Calculated properties

WC [P-6m2], P trapped at a vacancy of C, P next to 6 W and 8 C
functional: r2SCAN
minimum P-W distance: 2.30 angstrom
minimum P-C distance: 2.85 angstrom
off-centre distance of phosphorus from the closest ideal carbon site (vacated): 0.00 angstrom